crystal & space group & case & theory & remark & result & observed \\
\hline
β-Nb2C & P-31m & - & DFT (PBEsol) & - & ΔEf -0.56 eV per atom & Nb2C (phase not stated): formation enthalpy = -194.97 kJ/mol (298 K) \\
ordered Mg₀.₂₅Zn₀.₇₅Te & P-4m2 & - & DFT (PBEsol) & without LO-TO splitting & highest Γ-point phonon frequency 291 1/cm & - \\
Pt7Au & Fm-3m & - & r2SCAN meta-GGA & - & total EPC strength λ 0.540; electron mean free path at room temperature 5.281 nm & - \\
tetragonal ZrOS & P4/nmm & - & r2SCAN meta-GGA & - & a-axis length 3.601 Å; c 6.376 Å; mass per unit volume 5.596 g/cm^3; mean nearest-neighbour distance 2.381 Å & ZrOS (phase not stated): density = 4.87 g/cm³ \\
Sr₂Au₂ZnSi₅ & Amm2 & [100] axis strained uniaxially by -0.5% & r2SCAN+SOC & - & atomic volume 19.6 Å³/atom & - \\
Pt5SnSb & P4/mmm & - & DFT (PBEsol) & - & atomic volume 17.4 Å³/atom & - \\
ordered Ba₀.₅Sr₀.₂₅Ca₀.₂₅ & F-43m & - & DFT (PBEsol) & doubtful & ρ(300 K) 95.1 micro-ohm cm & - \\
BSi2P & I-42d & - & DD-r2SCANH & - & calculated minimum direct band gap 0.990 eV & - \\
NaAgCaSnS₄ & I-4 & - & vdW-DF3-opt2 & - & mh* (harmonic average over directions) 1.092 m_0 & - \\
ordered CsNa₀.₅Li₀.₅Te₀.₂₅Se₀.₇₅ & Fmm2 & at 6 GPa & PET-OMat-S (machine-learned potential) & - & atomic volume 27.6 Å³/atom & - \\
ReIn & P6/mmm & lattice parameters set to MnIn values & r2SCAN meta-GGA & - & mean nearest-neighbour distance 2.820 Å; average nearest-neighbor distance at the 10-coordinate Re site 2.823 Å & - \\
Zn5S3Se2 & Cm & - & MACE-MPA-0 (machine-learned potential) & - & atomic volume 21.6 Å³/atom & - \\